At the PBE0-D4//rev-vdW-DF2 level, solid Fe(C14H14O) (C14H14O has SMILES CC(CC([O-])=C1C=CC=C1)c1cc[cH-]c1) (molecular solid, space group P212121, 4 formula units in the primitive cell) (remark: the same calculation in rev-vdW-DF2 missed its lab check on differences between like compounds; melting and decomposition are ignored; this method overstates metal-organics' vapor pressures, on average over tenfold) shows a log10 VP (Pa, 25 °C) of -0.6, a log10 VP (Pa, 75 °C) of 1.8, a log10 VP (Pa, 125 °C) of 3.6, a log10 VP (Pa, 175 °C) of 5.0 and a sublimation point at 1 Torr of 356 K.

At the r²SCAN+rVV10//rev-vdW-DF2 level, solid Os(tfac)2(CO)2 (hypothetical molecular crystal isostructural with the Ru analogue, space group P-1, 2 f.u. per primitive cell, ordered approximation to a disordered crystal) (remark: the same calculation in rev-vdW-DF2 missed its lab check on differences between like compounds; melting and decomposition are ignored) shows a log10 VP (Pa, 25 °C) of -3.1, a log10 VP (Pa, 75 °C) of -0.2, a log10 VP (Pa, 125 °C) of 2.0 and a sublimation point at 1 Torr of 401 K.

At the PBE0-D4//rev-vdW-DF2 level, solid Mn(C7H11)(PMe3)(CO)2 (C7H11 has SMILES C=C(C)[CH-]C(=C)C) (molecular crystal, space group Pnma, 4 formula units per primitive cell) (remark: the same calculation in rev-vdW-DF2 missed its lab check on differences between like compounds; melting and decomposition are ignored; this method overstates metal-organics' vapor pressures, on average over tenfold; a very soft mode may overstate the entropy and pressure) shows a log10 VP (Pa, 25 °C) of 1.3, a log10 VP (Pa, 50 °C) of 2.5, a log10 VP (Pa, 100 °C) of 4.5, a log10 VP (Pa, 150 °C) of 5.9 and a sublimation point at 1 Torr of 314 K.

At the r²SCAN+rVV10//rev-vdW-DF2 level, solid Bi2(Et)4 (molecular solid, P21/c, 2 f.u. per primitive cell) (remark: the same calculation in rev-vdW-DF2 missed its lab check on differences between like compounds; melting and decomposition are ignored) shows a log10 VP (Pa, 0 °C) of -2.0, a log10 VP (Pa, 25 °C) of -0.3, a log10 VP (Pa, 50 °C) of 1.1, a log10 VP (Pa, 100 °C) of 3.3 and a sublimation point at 1 Torr of 345 K.

At the rev-vdW-DF2 level, solid-phase BiF5 (chain structure, space group I4/m, 1 formula unit per primitive cell) (remark: this method missed its lab check on differences between like compounds; melting and decomposition are ignored; the crystal's bond lengths may be wrong, to judge by measurements; this functional's sublimation energies depend on the pseudopotentials) shows a log10 VP (Pa, 0 °C) of 0.0, a log10 VP (Pa, 25 °C) of 1.3, a log10 VP (Pa, 50 °C) of 2.4, a log10 VP (Pa, 100 °C) of 4.2 and a sublimation point at 1 Torr of 316 K.

According to rev-vdW-DF2, crystalline Sc(CF3COCHCOCF3)3 (molecular crystal, sp. gr. P-3, Z(primitive) = 6, assumed isotypic with the Mo analogue) (remark: this method missed its lab check on differences between like compounds; melting and decomposition are ignored; this method overstates metal-organics' vapor pressures, on average over tenfold; a very soft mode may overstate the entropy and pressure; this functional's sublimation energies depend on the pseudopotentials) has a log10 VP (Pa, 0 °C) of -0.9.